Computed values

formula	space group	method	atomic volume [Å^3/atom]
Sc2YAlO6	P-6m2	SevenNet-l3i5+D3(BJ) (machine-learned potential)	12.4